compound; method; remark; result
trigonal GeO2 (10-11)/orthorhombic SrV2O6 (001) interface; r2SCAN+rVV10 with HSE06 band edges; -; "valence band offset ΔEv (positive if lower in SrV2O6) -0.93 eV; conduction band offset ΔEc (positive if lower in SrV2O6) 0.30 eV"
cubic ErMg (110)/tetragonal ZnSnSb2 (110); r2SCAN+rVV10 with HSE06 band edges; "this method failed a lab check: a barrier's change between two metals on one substrate; 4f levels left out"; "n-type SBH 0.20 eV; p-type SBH 0.16 eV"
tetragonal IrO2 (110)/tetragonal Ba2OTe (001); r2SCAN+rVV10 with HSE06 band edges; this method failed a lab check: a barrier's change between two metals on one substrate; "n-type SBH 1.54 eV; p-type SBH 0.88 eV"
orthorhombic PbZrO3 (001) (distorted by relaxation)/cubic TiC (100) stack; r2SCAN+rVV10; "an idealized interface; this method failed its lab check"; "inverse interfacial capacitance density in the optical limit 1.5 m²/F; clamped-ion EOT penalty 0.5 Å"
Mo (110)/ZnTiO3 (0001); r2SCAN+rVV10 with HSE06 band edges; -; n-type SBH 1.11 eV
P-4m2 Ga2AsP(112) [zincblende (110)] on F-43m NbRuSb(110); r2SCAN+rVV10 with HSE06 band edges; -; "valence band offset ΔEv (positive if lower in NbRuSb) 0.15 eV; conduction band offset ΔEc (positive if lower in NbRuSb) 0.92 eV"
tetragonal TaRu (101)/cubic PbTe (100) stack; r2SCAN+rVV10; -; "shortest distance across the interface 2.80 Å; potential step due to the interface dipole 0.21 eV"
LaTe in contact with GaSb (001); r2SCAN with HSE06 band edges; this method failed its lab check; "n-type SBH 0.52 eV; p-type SBH 0.02 eV"
1L-MoTe2/1L-MgPSe3; r2SCAN+rVV10 with HSE06 band edges; -; conduction band offset ΔEc (positive if lower in MgPSe3) -0.130 eV
I4/mmm WSi2(110) on P63mc ZnS(0001)A [4H polytype]; r2SCAN+rVV10; -; "shortest distance across the interface 2.18 Å; potential step due to the interface dipole -1.50 eV"
crystalline Al3Nb on an amorphous HfO2 substrate, interfacial oxygen 4.5 nm⁻²; r2SCAN meta-GGA; a learned potential made the glass; "Φm,vac (separated metal slab) 4.824 eV; unrelaxed interfacial separation energy per unit area 3.633 J/m^2"
F-43m ZnSe(110) on P-4m2 InGaP2(100) [zincblende (110)]; r2SCAN+rVV10; -; "work of separation W_sep 1.44 J/m^2; minimum film–substrate interatomic distance 2.32 Å; interface dipole barrier -0.16 eV"
hexagonal BeO (10-10)/cubic RbI (100) stack; r2SCAN+rVV10; -; "ideal work of separation 0.27 J/m^2; shortest distance across the interface 3.06 Å; potential step due to the interface dipole 0.16 eV"
GaAs1−xSbx (x = 0.75)/In0.9375Ga0.0625P0.3125Sb0.6875 heterojunction grown on GaSb(001); HSE06 with spin–orbit coupling; -; "valence band offset ΔEv (positive if lower in In0.9375Ga0.0625P0.3125Sb0.6875) -0.039 eV; computed Eg(GaAs0.25Sb0.75) 0.325 eV"
Ir (111)/Hf-ended SrHfO3 (010); r2SCAN+rVV10 with HSE06 band edges; -; n-type SBH 3.07 eV
Nb3Sn in contact with InP (110); r2SCAN with HSE06 band edges; this method failed its lab check; "n-type SBH 0.40 eV; p-type SBH 0.94 eV"
tetragonal AgIn5Se8 (001)/cubic Si (100) stack; r2SCAN+rVV10; -; "shortest distance across the interface 2.25 Å; potential step due to the interface dipole 0.54 eV"
amorphous TaO1.52N0.65/monolayer MoS2 heterojunction; r2SCAN with hybrid band edges; "a learned potential made the glass; this method failed its lab check"; "electron tunneling barrier 0.726 eV; hole tunneling barrier 0.997 eV"
R-3m PtCoO2(0001) on Pnma SrCaSn(001); r2SCAN+rVV10; -; "shortest distance across the interface 2.16 Å; potential step due to the interface dipole 5.39 eV"
tetragonal CoPt (100)/rhombohedral Bi2Se3 (0001); r2SCAN+rVV10 with HSE06 band edges; this method failed a lab check: a barrier's change between two metals on one substrate; p-type SBH 0.09 eV
In0.8125Ga0.1875As0.6875Sb0.3125/GaAs1−xSbx (x = 0.8125) heterojunction grown on GaSb(001); HSE06 with spin–orbit coupling; -; "conduction band offset ΔEc (positive if lower in In0.8125Ga0.1875As0.6875Sb0.3125) 0.503 eV; valence band offset ΔEv (positive if lower in GaAs0.1875Sb0.8125) -0.237 eV; computed Eg(In0.8125Ga0.1875As0.6875Sb0.3125) 0.105 eV; computed Eg(GaAs0.1875Sb0.8125) 0.371 eV"
largely disordered BaHf on an amorphous Al2O3 substrate; r2SCAN meta-GGA; a learned potential made the glass; "Φm,vac (separated metal slab) 2.335 eV; unrelaxed interfacial separation energy per unit area 3.453 J/m^2"
amorphous Si0.6Ho0.4O1.8/4H-SiC heterojunction; r2SCAN with hybrid band edges; "a learned potential made the glass; 4f levels left out"; hole tunneling barrier 2.815 eV
rhombohedral BaSiF6 (10-10)/cubic RuGe (100) stack; r2SCAN+rVV10; -; "ideal work of separation 0.39 J/m^2; shortest distance across the interface 2.27 Å; potential step due to the interface dipole -0.24 eV"
I4mm BaSrTi2O6(100) [perovskite (110)] on Pna21 CdP2(100); r2SCAN+rVV10 with HSE06 band edges; -; "valence band offset ΔEv (positive if lower in CdP2) -1.63 eV; conduction band offset ΔEc (positive if lower in CdP2) -0.44 eV"
GdB6 in contact with β-Ga2O3 (001); r2SCAN with HSE06 band edges; "this method failed its lab check; 4f levels left out"; "n-type SBH -0.10 eV; p-type SBH 4.29 eV"
rhombohedral Al2O3 (01-12)/tetragonal ZnF2 (100) stack; r2SCAN+rVV10; -; "ideal work of separation 2.09 J/m^2; shortest distance across the interface 1.73 Å; potential step due to the interface dipole -1.16 eV"
monolayer MoSSe (S side down) on Sn(100); r2SCAN+rVV10 with HSE06 band edges; this method failed a lab check: a barrier's change between two contacts, against spectra; "n-type SBH 0.367 eV; p-type SBH 1.58 eV"
amorphous Mg0.7La0.3O1.15/4H-SiC heterojunction; r2SCAN with hybrid band edges; a learned potential made the glass; hole tunneling barrier 2.46 eV
hexagonal TaGe2 (0001)/rhombohedral Ga2O3 (0001) stack; r2SCAN+rVV10; -; "shortest distance across the interface 2.09 Å; potential step due to the interface dipole 0.14 eV"
amorphous Si0.8Nb0.2O2.1/Si heterojunction; r2SCAN meta-GGA; "a learned potential made the glass; this method failed its lab check"; "gate dielectric density 2.675 g/cm^3; ε∞ of the gate dielectric 2.501"
amorphous Ga0.9Hf0.1O1.13N0.28/In2AsP heterojunction; dielectric-dependent PBE0; "a learned potential made the glass; this method failed its lab check"; computed insulator band gap 3.925 eV